Computed values

PBE+D3(BJ) gives 2H-SnS2 (ε_biaxial = -2.4%, strain plane (0001)) an a of 3.579 Å and a lattice parameter c of 5.916 Å. Experimentally, unstrained SnS2 (CdI2 type, P-3m1) has a = 3.649, c = 5.902 Å (single crystal, X-ray diffraction).
DFT-PBE gives Sc2Ta2GaAs [F222] an a of 5.282 Å, a length of lattice vector b of 8.913 Å and a lattice parameter c of 9.314 Å.